compound; space group; case; method; result
LaSeH; P-6m2; -; MACE-MPA-0+D3(BJ) (machine-learned potential); lowest q = 0 optical phonon frequency ν_opt (minus sign if imaginary) 141.7 cm^-1
Y2Cu4As5; I4/mmm; -; HISS; calculated bandgap 0.0 eV
K3CrO8; I-42m; -; DFT-PBEsol; "highest spin moment of any atom 1.099 μ_B; E_MCA (positive: easy axis, negative: easy plane) 0.002 meV atom⁻¹; E_MCA/V (easy axis positive) 0.024 MJ/m³; atomic orbital magnetic moment (most magnetic element) -0.029 μ_B"
Cd2Zn2Se3Te; C2; -0.5% biaxial strain in the (001) plane; mBEEF; conduction-band effective mass 0.11 mₑ
Ti2CoAl5; P4/mmm; at 4.5 gigapascals; PET-OMat-S (machine-learned potential); volume per atom 14 Å^3/atom
CsRb3Gd4O8; R-3m; -; DFT-HSE06; net magnetization 1.8 Bohr magnetons per atom
Ca3Sc3Sn2TaO14; P321; at 12 GPa; DFT-HSE06; volume per atom 13 Å^3/atom
GdY3Cu2O8; Amm2; +1% [010] uniaxial strain; DFT-r2SCAN; net magnetization 0.5 Bohr magnetons per atom
Mg2Y3; P4/mmm; at 3 gigapascals; MEAM (force field); volume per atom 26 Å^3/atom
Nb3Co2Mo2; R-3m; -; DFT-PBEsol; net magnetization 0.4 Bohr magnetons per atom
CuSiBiS; R3m; -; DFT (LDA); volume per atom 22 Å^3/atom
triiron boride; I-42m; ε_biax = -1.5% in the (001) plane; HISS; "density of states within about 0.4 eV of the Fermi energy 0.259 states/eV per atom; spin polarization near the Fermi level -34.31 %; highest spin moment of any atom 2.956 μ_B"